GaLaPdY (Amm2) by GGA-PBEsol => bulk modulus B 71 GPa
BiGa2Nb4Rh4Sb (I-4) by GGA-PBEsol => bulk modulus B 172 GPa
AuIn2LuO6 (P-1) by HSE06 hybrid DFT => bulk modulus B 116 GPa
H6IrNaPb (F-43m) by vdW-DF-cx => bulk modulus B 42 GPa